Compound; Symmetry; Case; Theory; Remark; Result
PdNiSn2; P-3m1; -; DFT (r2SCAN); -; "unit cell dimension a 4.017 angstrom; c-axis lattice parameter 5.304 angstrom; theoretical density 9.017 g/cm³; mean NN distance 2.622 angstrom; shortest nearest-neighbor distance 2.612 angstrom"
Y4BiTe3(100); I4/mmm; film thickness 9.2 Å; hybrid DFT (HSE06); doubtful: it includes the strain energy of another functional's geometry; surface formation energy 0.40 J/m2
La8Ge3AsTe4; R-3m; neutral point defect Va_Te (site 2 of 2), 32-atom supercell; DFT (LDA); -; density of states N(E) averaged over approximately EF ± 0.4 eV 0.396 states/eV per atom
AgInHfS3(010); Cmcm; film thickness 15.0 Å; hybrid DFT (HSE06); -; calculated band gap 0.83 eV